Compound  Space group  Case  Theory  Remark  Defect formation energy [eV]
V2TaNbO8  Cmm2  neutral V vacancy (site 2 of 2), 24-atom cell, from the pure elements  GGA-PBEsol  -  3.51
CaPd2Ag4  I4/mmm  neutral Ag_{Pd}, 28-atom cell, μi = μi(pure element)  r2SCAN+SOC  doubtful: it includes the strain energy of another functional's geometry  0.29